Simulation summary

clean Ru(0001) vs. amorphous SiO₂ with 4.1 OH/nm², initial uptake of RuO4 after the inhibitor hexafluoroacetylacetone (enol) (100 Pa; a full layer wherever it stays), precursor pressure of 10 Pa
functional: transition-state theory on optB88-vdW//r²SCAN+rVV10 (no better than guessing on published processes)
remark: r2SCAN+rVV10 missed its lab check on sticking probabilities; first steps on ideal surfaces, not a film's selectivity; one patch of a glass that a learned potential made; the limits are for a further step that takes 1 s or no time; the slab has a lower form; this approach missed its lab check on selectivity; uptake on Ru(0001) is rough
lower limit of the common logarithm of the Ru(0001)-to-SiO₂ uptake-rate ratio at 150 °C: 3.1
lower limit of the common logarithm of the Ru(0001)-to-SiO₂ uptake-rate ratio at 250 °C: 2.7
lower limit of the common logarithm of the Ru(0001)-to-SiO₂ uptake-rate ratio at 350 °C: 2.4
orders of magnitude by which uptake on Ru(0001) is faster than on SiO₂ at 150 °C, upper limit: 15.2
orders of magnitude by which uptake on Ru(0001) is faster than on SiO₂ at 250 °C, upper limit: 14.7
orders of magnitude by which uptake on Ru(0001) is faster than on SiO₂ at 350 °C, upper limit: 14.4